Calculated properties

CaCo2O3 in No. 65 / DFT (r2SCAN) / theoretical density: 4.750 g/cm³ / mean nearest-neighbor separation: 2.019 Å / unit cell dimension a: 3.877 Å / unit-cell parameter b: 11.54 Å / unit-cell edge length c: 3.219 Å / mean distance between the cobalt site and the 4 closest atoms: 1.934 Å
Cl6CsI in No. 148, -1.5% biaxial strain in the (0001) plane / DFT-PBEsol / optical absorption threshold at 10 per micron: 2.421 eV / optical reflectance for 589 nm light: 25.15 % / RI at 589 nm: 3.012 / imaginary part of the refractive index at 589 nm: 0.001 / RI at 193 nm: 1.402 / imaginary part of the refractive index at 193 nm: 0.000